Crystal & Space group & System & Functional & Remark & Result \\
\hline
B3 W4 & C2/m & (110) face, film thickness 11.8 Å & hybrid DFT (HSE06) & - & density of states within about 0.2 eV of the Fermi level 0.345 states/eV per atom \\
In5 Sr1 & Cmmm & - & DFT (PBEsol) & - & density of states within about 0.2 eV of the Fermi level 0.391 states/eV per atom; shear modulus (Hill average) 16.26 GPa; Young's modulus (Hill average) 43.00 GPa; Poisson's ratio (Hill average) 0.322; longitudinal speed of sound in a polycrystal 3.005 km/s; transverse speed of sound in a polycrystal 1.539 km/s \\
In2 Pd1 & - & thin (111)-oriented layer, ca. 7 Å thick, outermost indium exchanged for aluminum & DFT (PBEsol) & doubtful & density of states within about 0.2 eV of the Fermi level 0.414 states/eV per atom \\
Ca3Mg4Sc & P4/mmm & (110) surface, 13.4 Å film & hybrid DFT (HSE06) & - & density of states within about 0.2 eV of the Fermi level 0.683 states/eV per atom \\
Ir1 La2 Pd1 & P4/mmm & (110) face, film thickness 5.0 Å & DFT (r2SCAN) & doubtful & density of states within about 0.2 eV of the Fermi level 0.558 states/eV per atom \\
Al1 Y1 & - & thin (001)-oriented layer, approximately 11 Å thick & DFT (LDA) & - & density of states within about 0.2 eV of the Fermi level 0.888 states/eV per atom \\
C3 Ti3 V1 & Cmcm & (001) face, film thickness 8.6 Å & hybrid DFT (HSE06) & - & density of states within about 0.2 eV of the Fermi level 0.353 states/eV per atom \\
Ga1 Mg4 Sn5 & P4/mmm & - & WC & - & density of states within about 0.2 eV of the Fermi level 0.415 states/eV per atom \\
Ag1 Co1 Hf4 & P4/mmm & (110) face, film thickness 6.7 Å & DFT (r2SCAN) & - & density of states within about 0.2 eV of the Fermi level 0.965 states/eV per atom; spin polarisation near the Fermi level 17.47 %; largest spin moment on one atom 1.335 μB \\
CrRh2Co & I4/mmm & - & hybrid DFT (HSE06) & - & density of states within about 0.2 eV of the Fermi level 0.500 states/eV per atom; spin polarisation near the Fermi level 2.83 %; largest spin moment on one atom 3.248 μB \\
Co4 Cu2 Ni1 & R$\bar{3}$m & (11$\bar{2}$0) face, film thickness 6.2 Å & DFT (r2SCAN) & - & density of states within about 0.2 eV of the Fermi level 0.745 states/eV per atom; spin polarisation near the Fermi level -62.86 %; largest spin moment on one atom 2.020 μB \\
Pd8 W1 & I4/mmm & (110) face, film thickness 11.6 Å & DFT (r2SCAN) & - & density of states within about 0.2 eV of the Fermi level 0.751 states/eV per atom \\
MgAgCu2 & - & (100) film, about 10 Å thick ({110} on the underlying tetragonal axes), with Pd for the outermost Ag & DFT (PBEsol) & doubtful & density of states within about 0.2 eV of the Fermi level 0.324 states/eV per atom \\
BaY2S3 & P-3m1 & - & hybrid DFT (HSE06) & - & density of states within about 0.2 eV of the Fermi level 0.327 states/eV per atom \\
Ru3 Si2 Zn1 & P4/mmm & (101) face, film thickness 11.1 Å & MS-PBEl & doubtful & density of states within about 0.2 eV of the Fermi level 0.615 states/eV per atom \\
Nb1 W1 & Fd$\bar{3}$m & - & hybrid DFT (HSE06) & - & density of states within about 0.2 eV of the Fermi level 0.603 states/eV per atom; mean Fermi velocity 7.780 10⁵ m/s \\